First-principles data

formula  symmetry  case  experiment  method  remark  result
TiV2CN2  P3m1  -  -  BEEF-vdW  -  magnetic moment per atom 0.15 Bohr magnetons per atom
ZrTa₂NbB₄  Pmm2, orthorhombic  -  -  PET-MAD-S 1.6 (machine-learned potential)  -  bulk modulus K 223 GPa
ordered PbSe₀.₈Te₀.₂  R-3m, rhombohedral  +1% biaxial strain in the (0001) plane  -  DFT-r2SCAN  without LO-TO splitting  top zone-centre optical mode 144 cm-1
Zn₃In₂O₆  R3m, rhombohedral  -  -  DFT-r2SCAN  -  formation energy from the elements -1.65 eV atom⁻¹
Ta₄Nb₃Ti  P4/mmm, tetragonal  -  -  vdW-DF3-opt2  -  cell volume per atom 17.6 Å^3/atom
YCu4Si2  I4/mmm  -  -  TM  -  density of states N(E) averaged over approximately EF ± 0.2 eV 0.301 states/eV per atom
Ga₄Al₄TeSe₇  P3m1, trigonal  +1% uniaxial strain along [11-20]  -  r2SCAN+D3(BJ)  -  frequency of the lowest Γ-point optical mode (negative values denote imaginary frequencies) 12.73 cm-1
RhPt₂Zn  Cmmm, orthorhombic  -3% biaxial strain in the (001) plane  -  DFT-PBEsol  -  calculated band gap 0.00 eV
Sn₄CdSe₅  I4/m, tetragonal  -  -  PET-OMAD-S (machine-learned potential)  -  bulk modulus K 54 GPa
LiO  C2/m  -  LiO (P63/mmc): density = 2.26 g/cm³  DFT-r2SCAN  -  cell parameter a 5.629 Å; cell length b 3.475 Å; lattice parameter c 3.885 Å; theoretical density 2.170 g/cc; ⟨dNN⟩ 1.730 Å; conventional unit cell angle β 112.5 deg
ScPS  P4/nmm, tetragonal  on the lattice of ScAsS  -  DFT-HSE06  doubtful  frequency of the lowest Γ-point optical mode (negative values denote imaginary frequencies) -564.0 cm-1
SrAg₂GaSn  C2, monoclinic  -  -  r2SCAN+D3(BJ)-ATM  -  density of states N(E) averaged over approximately EF ± 0.4 eV 0.389 states/eV per atom